When ZrSnH3 (space group Cmcm, #63) is calculated with DFT-LDA, the N(E) within ~0.4 eV of EF is 0.199 states/eV per atom. We ran GGA-PBEsol on Nb2Cd3Sb2P2 (space group Cmm2) and found that its N(E) within ~0.4 eV of EF is 0.603 states/eV per atom. We ran GGA-PBE on neutral Al on the Co site (Al_Co) in B2 cobalt aluminide (space group Pm-3m, #221) (32-atom cell) and found that its N(E) within ~0.4 eV of EF is 0.494 states/eV per atom, its DOS spin polarization near EF is 6.07 % and its largest on-site spin moment is 0.099 Bohr magnetons. We ran revPBE on HfTiC2 (space group R-3m, #166) and found that its N(E) within ~0.4 eV of EF is 0.152 states/eV per atom. We ran GGA-PBEsol on TaFe2 (space group Fd-3m) and found that its N(E) within ~0.4 eV of EF is 1.233 states/eV per atom, its DOS spin polarization near EF is -12.79 % and its largest on-site spin moment is 1.358 Bohr magnetons. When δ-SnAu is calculated with GGA-PBEsol, the N(E) within ~0.4 eV of EF is 0.361 states/eV per atom. We ran DFT-LDA on substitutional O on the P site (O_P) in TiWCP (space group R3m, #160) (1 in 7) and found that its N(E) within ~0.4 eV of EF is 0.461 states/eV per atom. When niobium monoxide (NbO) (space group Pm-3m, #221) is calculated with GGA-PBEsol, the N(E) within ~0.4 eV of EF is 0.396 states/eV per atom. We ran LAK on A15 V3Ir and found that its N(E) within ~0.4 eV of EF is 0.657 states/eV per atom. We ran r²SCAN on substitutional In on the Ge site (In_Ge) in Pt4GeSi (space group Cmmm, #65) (1 in 4) and found that its N(E) within ~0.4 eV of EF is 0.275 states/eV per atom. When substitutional Zn on the Ti site (Zn_Ti) (next to 5 Al and 7 Ti) in titanium aluminide (TiAl) (space group Pmmm, #47) (8.33% Zn) is calculated with GGA-PBE, the N(E) within ~0.4 eV of EF is 0.896 states/eV per atom. We ran GGA-PBE on a neutral Mo vacancy (V_Mo) (site 1 of 2) in NbMoN2 (space group P3m1, #156) (32-atom cell) and found that its N(E) within ~0.4 eV of EF is 0.374 states/eV per atom. We ran rVV10 on BiRuO3 (space group R3c, #161) (remark: doubtful) and found that its N(E) within ~0.4 eV of EF is 0.631 states/eV per atom. When Te substituting for I in a sheet of YCI (1 in 8) is calculated with AM05, the N(E) within ~0.4 eV of EF is 0.262 states/eV per atom. When Br substituting for Te (next to 3 Mo) in ZrMoTe4 (space group P-6m2) (25% Br) is calculated with r²SCAN+SOC (remark: doubtful), the N(E) within ~0.4 eV of EF is 0.797 states/eV per atom. When YCo3B2 (space group P6/mmm, #191) is calculated with GGA-PBEsol, the N(E) within ~0.4 eV of EF is 0.597 states/eV per atom.